## Al1 N1, pair made of substitutional calcium on the aluminum site and substitutional calcium on the aluminum site, charge +1, spin 3/2, about C1 symmetry, nucleus: N with 2 Al at 1.85 to 1.86 Å and 2 Ca at 2.22 to 2.28 Å, with the most spin
HSE results
remark: the ground state is unsure
¹⁴N Fermi contact hyperfine constant: 5.50 MHz
¹⁴N dipolar HFCC A_dip (A∥ = A_iso + 2A_dip): 12.0 MHz
¹⁴N nuclear quadrupole coupling constant: 6.10 MHz
asymmetry parameter of the electric-field-gradient (EFG) tensor: 0.30
Voronoi spin population of the atom: 0.792 electrons
integrated s spin density inside the atomic PAW sphere: 0.016 electrons

## h-BN (space group P6₃/mmc), pair made of substitutional aluminum on the boron site and a nitrogen-on-boron antisite, at the measured lattice, charge -1, spin 1/2, about C1 symmetry, nucleus: N with 3 N at 1.42 to 1.48 Å, part of the defect, 4.41 Å from the atom with the most spin
DD-PBE0 on HSE06 geometries results
remark: this charge is never the stable one; a lower, rearranged state exists
¹⁴N Fermi contact hyperfine constant: 1.18 MHz
¹⁴N dipolar HFCC A_dip (A∥ = A_iso + 2A_dip): 0.07 MHz
¹⁴N nuclear quadrupole coupling constant: -8.18 MHz
Voronoi spin population of the atom: 0.000 electrons